DFT results

r2SCAN ΔSCF on r2SCAN+rVV10 geometries predicts that a surface O atom (bonded to 2 Hf, and to Al of the adsorbate; level with the adsorbate-free surface's top heavy atom) beside intact adsorbed AlCl3 on clean m-HfO₂(1̄11) (surface concentration Γ = 0.76 nm⁻²) (remark: its lab check passed, but had no case like this) has a BE(O 1s) relative to E_vac of the surface prior to adsorption (single-line experimental calibration) of 535.59 eV, an O 1s core-level shift with respect to the substrate line of 0.11 eV, an O 1s core-level shift excluding final-state screening, relative to the same line of the substrate of -0.41 eV and a core-hole screening contribution to the O 1s BE shift relative to the substrate signal of 0.52 eV.
r2SCAN ΔSCF on r2SCAN+rVV10 geometries predicts that an O atom (in O2; bonded to O, and to Si of the surface) of reacted O2 (turned into CH3O2 (with CH3 from the slab, on Si)) on amorphous SiO2 with 2.1 OSiMe3 and 2.1 OH per nm² (coverage 0.69 per nm²) (remark: its lab check passed, but had no case like this; one small patch, and a learned potential made the glass; the surface is metastable, as it has a lower form; other products may be lower) has a BE(O 1s) relative to E_vac of the surface prior to adsorption (single-line experimental calibration) of 537.64 eV, an O 1s core-level shift with respect to the substrate line of 0.05 eV, an O 1s core-level shift excluding final-state screening, relative to the same line of the substrate of 0.31 eV and a core-hole screening contribution to the O 1s BE shift relative to the substrate signal of -0.26 eV.